DFT results

adsorbed Al(CH3)2Cl on the aluminum-terminated (100) surface of RuAl already bearing 11.2 CO per square nanometer, 1.07 nm² of surface per periodic cell | optB88-vdW//rev-vdW-DF2 (remark: the same calculation in rev-vdW-DF2 missed its lab check on clean surfaces) | adsorbate binding energy (negative = attractive) -0.46 eV
the gas-phase ligand exchange Ru(dmpd)2 + AlCl3 → Ru(dmpd)Cl + Al(dmpd)Cl2, dmpd: 2,4-dimethylpentadienyl | r2SCAN-D4//ωB97X-D3(BJ) (remark: not checked against measurements) | 298 K reaction enthalpy 123.7 kJ/mol
atomic O adsorbed on Al-terminated γ-TiAl(110) precovered with 13.9 N per nm², 1.37 nm² of surface per periodic cell | rev-vdW-DF2 (remark: this method missed its lab check on clean surfaces; the surface itself rearranges; the layer rearranges into a lower form than its reference; an adsorbed state may be short-lived; the layer has a lower arrangement that the search missed; may include a further rebuilding of the surface) | formation energy referenced to gas-phase H2O and H2 -2.74 eV | adsorption energy relative to that on the clean surface (positive = destabilized) -0.67 eV
initially bare Si(100), with buckled dimers (p(2×2)), after adding 10.2 Cl per nm², one impact of a neutral 25 eV H atom, incident along the normal, aimed at a point 0.1 Å from the highest Si atom, on a line that passes 1.85 Å from Cl 1.0 Å above the top and 0.10 Å from Si at the top, slab at 0 K, depths below the host's highest atom, negative above it | r2SCAN molecular dynamics (remark: the pseudopotentials make the closest collision's repulsion too low; one trajectory, not a mean) | increase in potential energy at t = 0.1 fs -0.03 eV | increase in potential energy at t = 1 fs 0.04 eV | increase in potential energy at t = 2 fs 0.35 eV | increase in potential energy at t = 2.9 fs 1.07 eV | increase in potential energy at t = 3.9 fs 10.42 eV | increase in potential energy at t = 4.6 fs 23.39 eV
amorphous HfO2 bearing 6.7 OH groups per square nanometer, O atom (in CH4AlO; bonded to H and Al, and to Hf of the surface; accepting an H bond from O, donating an H bond to O) of the adsorbed product of the step O-AlMe2* + H2O → O-AlMe(OH)* + CH4 (earlier: AlMe3 monomer binds at O-H and loses Me as CH4), surface concentration Γ = 0.84 nm⁻² | r2SCAN ΔSCF on r2SCAN+rVV10 geometries (remark: not checked against measurements; one small patch, and a learned potential made the glass; the product may have lower forms) | O 1s binding energy shift relative to O bonded to 2 H in gas-phase H2O -3.39 eV | O 1s XPS shift due to initial-state effects, relative to O with 2 bonded H neighbors in H2O vapor -0.30 eV | final-state relaxation contribution to the O 1s chemical shift from oxygen bonded to 2 hydrogen atoms in the free H2O molecule -3.09 eV
low-density a-InGaZnO4 (ρ = 5.24 g/cm³), Zn atom (neighbours O at 1.93, 1.94 and 1.98 Å; H at 1.71 Å; nearest metal Zn at 2.87 Å; 1.71 Å from the defect) at an O vacancy holding one H (charge 0; as H on metal; the missing O was bonded to 2 Ga and 1 Zn; nearest metals Zn at 1.6 Å, Ga at 1.9 Å, Ga at 2.7 Å, Zn at 2.8 Å and Zn at 3.6 Å) | DFT (r2SCAN) (remark: a learned potential made the glass; this form is never the stable one in HSE06) | local s spin magnetization inside the PAW sphere 0.006 electrons | p-orbital spin population in the atom's PAW sphere 0.009 electrons | d contribution to the atomic spin moment inside the PAW sphere 0.004 electrons
amorphous indium-gallium oxide (2:1 In:Ga), O atom (bonded to 3 In and 1 Ga at 1.95 to 2.43 Å), undefected host, quenched structure no. 5 | r2SCAN with semicore states (remark: such values missed their lab check; a learned potential made the glass; the sign means little, as η is near 1) | ¹⁷O quadrupole coupling constant (C_Q) -2.12 MHz
Al(CH3)3Br adsorbed on Al-terminated D023-ZrAl3(110) | optB88-vdW//rev-vdW-DF2 (remark: the same calculation in rev-vdW-DF2 missed its lab check) | formation energy w.r.t. Al(s) + HBr(g) + CH4(g) + H2(g) -0.76 eV
outward F diffusion at the mixed Ru/Si-terminated (110) surface of CsCl-type RuSi, 1.4 × 10¹⁴ F atoms/cm², migration from the most favorable site 2.15–4.3 Å deep to the most favorable one no deeper than 2.15 Å | rev-vdW-DF2 (remark: not checked against measurements; the shallow and deep sites lie at nearly one depth; rough, as the saddle is mainly a motion of other atoms) | ZPE correction to the activation energy -0.02 eV | pre-exp. factor (300 °C) 6.1e+12 s⁻¹
beta-Ga2O3 (C2/m), S on O's site next to a vacancy of O, charge +1, spin 1/2, on the O site with 3 Ga at a mean 1.91 Å and the O site with 3 Ga at a mean 1.91 Å, about C1 symmetry, nucleus: O with 3 Ga at 1.84 to 1.95 Å, 1.86 Å from the atom with the most spin | r2SCAN on HSE06 geometries (remark: this charge is never the stable one) | ¹⁷O quadrupolar coupling constant CQ 6.55 MHz | integrated spin magnetization in the atom's Voronoi volume 0.069 electrons
AbC CaB-stacked HfSSe on HfS2, with HfSSe ordered S-Hf-Se from the bottom, bottom-up stacking notation, uppercase anions, strained into a commensurate 1×1 cell | HSE06-D3(BJ) on r2SCAN+rVV10 geometries (remark: not checked against measurements; sensitive to the layer spacing, which this method didn't relax) | total energy relative to the AbC AbC-stacked bilayer 113.92 meV per unit cell
gas-phase dissociation Zr(GeH3)(NMe2)3 → Zr(GeH3)(NMe2)2 + NMe2 | r2SCAN-D4//ωB97X-D3(BJ) (remark: not checked against measurements) | bond dissociation energy (BDE) at 0 K 3.78 eV